{"compound": "Sr₂GeO₄", "space_group": "Pna2₁, no. 33", "method": "DFT-r2SCAN", "remark": "signs depend on the cell's orientation", "piezoelectric constant d15 [pC/N]": -5.6, "piezoelectric constant d24 [pC/N]": 2.2, "piezoelectric constant d31 [pC/N]": 0.1, "piezoelectric constant d32 [pC/N]": 0.2, "piezoelectric constant d33 [pC/N]": -0.7}
{"compound": "zinc-blende BP", "space_group": "F4̄3m, no. 216", "method": "DFT-r2SCAN", "remark": "signs depend on the cell's orientation", "piezoelectric constant d14 [pC/N]": -0.7}
{"compound": "CoGaV₃Se₈", "space_group": "R3m, no. 160", "method": "r²SCAN and PBEsol+U", "remark": "signs depend on the cell's orientation", "piezoelectric constant d15 [pC/N]": -2.7, "piezoelectric constant d22 [pC/N]": -0.5, "piezoelectric constant d31 [pC/N]": -0.1, "piezoelectric constant d33 [pC/N]": 1.0}
{"compound": "Na2ZnSi3O8", "space_group": "P21", "method": "DFT-r2SCAN", "remark": "signs depend on the cell's orientation", "piezoelectric constant d34 [pC/N]": 1.9, "piezoelectric constant d36 [pC/N]": 1.7}
{"compound": "NaSbP₂S₆", "space_group": "P2₁, no. 4", "method": "DFT-r2SCAN", "remark": "signs depend on the cell's orientation", "piezoelectric constant d34 [pC/N]": 6.1, "piezoelectric constant d36 [pC/N]": -1.5}
{"compound": "FeOF", "space_group": "Pmn21", "method": "r²SCAN+U and HSE06", "remark": "signs depend on the cell's orientation", "piezoelectric constant d15 [pC/N]": -9.4, "piezoelectric constant d24 [pC/N]": 5.5, "piezoelectric constant d31 [pC/N]": -5.6, "piezoelectric constant d32 [pC/N]": 2.9, "piezoelectric constant d33 [pC/N]": 5.4}
{"compound": "tolovkite (IrSbS)", "space_group": "P213", "method": "DFT-r2SCAN", "remark": "signs depend on the cell's orientation", "piezoelectric constant d14 [pC/N]": -0.5}
{"compound": "SrAg₂GeSeS₃", "space_group": "P1, no. 1", "method": "DFT-r2SCAN", "remark": "signs depend on the cell's orientation", "piezoelectric constant d11 [pC/N]": -3.5, "piezoelectric constant d12 [pC/N]": 4.0, "piezoelectric constant d13 [pC/N]": 1.7, "piezoelectric constant d14 [pC/N]": 4.8, "piezoelectric constant d15 [pC/N]": -1.1, "piezoelectric constant d16 [pC/N]": -3.0}